Calculated properties

orthorhombic GdYSc$_2$O$_6$ (No. 31); PBEsol+SOC; net moment: 0.70 μB/atom
tetragonal NiPt (No. 141), (001)-oriented surface, 7.6 Å thick; r²SCAN; net moment: 0.68 μB/atom
tetragonal ZrMnPt$_2$ (No. 119), (100)-oriented surface, 3.9 Å thick; r²SCAN; net moment: 1.22 μB/atom
monoclinic LiMnF$_4$ (No. 14), (010)-oriented surface, 11.6 Å thick; r²SCAN+rVV10; net moment: 0.67 μB/atom